Computed values

compound & case & method & remark & net Rh loading per cycle at T = 300 °C [atoms/nm²] \\
\hline
thermal ALD of Rh on Rh(211) from RhCp(CO)2, then NH3 & doses: 10 Pa for 2 s then 100 Pa for 10 s, with 5 s purges & a mean-field microkinetic model on RPBE//rev-vdW-DF2 (worse than guessing on published processes) & this model missed its lab check; every site acts as a step edge in the model; the precursor already loosens a ligand as it lands; the model has no sink for the precursor's carbon, so any that stays limits growth; self-limited growth, with solid C favoured & 0.23 \\